Computed values

Calculations on MoH(EtCp)2 adsorbed on Mo(110) with rev-vdW-DF2 (remark: this method missed its lab check) yield a formation energy (against Mo(s), CH4(g) and H2(g)) of 9.67 eV.
With rev-vdW-DF2, we obtain for SiBr2N(CH3)2 adsorbed on Si-terminated ZrSi2(021) (axes c < a < b) (remark: this method missed its lab check) a formation energy (against CH4(g), NH3(g), SiH4(g), HBr(g) and H2(g)) of -1.52 eV.
Calculations on an N vacancy near the interface of Si3N4 on the polar faces of GaN (4.0 Å into the amorphous Si3N4 from interface 2, the N face, (000-1), of GaN against Si3N4, at a site bonded to 3 Si, Fermi level at the VBM of GaN, against N2 molecules) with HISS (remark: one site in one model; the defect moves or rebonds away from this site; not checked against measurements) yield a formation energy (charge -1) of 6.16 eV.
Calculations on an N vacancy near the interface of pseudomorphic Al$_{0.5}$Ga$_{0.5}$N on GaN(0001) (1.0 Å into the Al0.5Ga0.5N from interface 1, the Ga face, (0001), of GaN against Al0.5Ga0.5N, at a site bonded to 1 Al + 3 Ga, Fermi level at the VBM of GaN, against N2 molecules) with hybrid DFT (HSE06) (remark: one site in one model; not checked against measurements) yield a formation energy (charge +3) of 0.47 eV, a formation energy (charge +2) of 0.97 eV, a formation energy (charge +1) of 1.40 eV, a formation energy (charge 0) of 4.56 eV and a formation energy (charge -1) of 7.86 eV.